Simulation summary

We ran r²SCAN on the (0 0 1) face of ZrGeSb (I4/mmm) and found that its r²SCAN barrier height Eb for dissociative chemisorption of gaseous H₂ is 0.73 eV, its transition-state (TS) energy for H₂ splitting at the r2SCAN level is 0.73 eV and its EFS(H₂ dissociation, adjacent fragments, r²SCAN) is -0.36 eV.